Compound  Symmetry  Theory  Result
Cs1 F6 Mo1 Zn1  Imma, No. 74  r2SCAN+U  cell volume per atom 16.9 Å³ per atom
Cu4 Ga7 La3  C2/m, No. 12  r2SCAN  unscreened plasma frequency 2.99 eV; rms Fermi velocity ⟨v_F²⟩^(1/2) 3.66 ×10⁵ m/s; ρλ 22.3 ×10⁻¹⁶ Ω m²; lowest free-carrier plasma energy 2.58 eV; maximum plasma frequency 3.55 eV; product of bulk resistivity and mean free path (ρ0λ) along the optimal axis 16.2 ×10⁻¹⁶ Ω m²
Cl5 Cs2 F1 Nb1  I4mm, No. 107  HSE06  calculated electronic band gap 2.05 eV
Bi1 Ni2 O6 Sn1  R3, No. 146  HSE06  calculated direct band gap 1.16 eV; calculated Eg (with SOC) 0.76 eV